Computed values

[TPSS] NaLiBe₂As₂ [P3̄m1, no. 164]: average electron effective mass = 0.39 m_e